Simulation summary

| Crystal | Symmetry | Theory | Remark | Highest zone-center phonon frequency [cm-1] |
|---|---|---|---|---|
| yttrium monoaluminate | Imma | GGA-PBE | without LO-TO splitting | 734 |